DFT results

Sr2ZrTiO6 (space group P4mm); HSE06; theoretical E_gap: 3.41 eV